Simulation summary

Crystal & Space group & System & Method & E_surf [J m⁻²] \\
\hline
(01-12) Sr2Rh3Zn surface & No. 166 & - & DFT (r2SCAN) & 1.1 \\
(1 0 1) GdCuSb2 surface & No. 129 & - & DFT (r2SCAN) & 0.8 \\
(1 0 0) ZrZn8Ge3Si4P16 surface & No. 82 & - & DFT (r2SCAN) & 0.9 \\
Sr3As4 & Fdd2 & (111) surface & r2SCAN+rVV10 & 0.7 \\
Fe7Ga & P4/mmm & (100) surface & DFT (r2SCAN) & 2.3 \\
La2Zn12Al5 & R-3m & (01-11) surface & DFT (r2SCAN) & 1.0 \\
(2 1 0) Zr6Rh7Ga16 surface & No. 225 & - & DFT (r2SCAN) & 1.6 \\
Ag8Cd3ZrGe4Te12Se4 & Cm & (010) surface & r2SCAN+rVV10 & 0.3 \\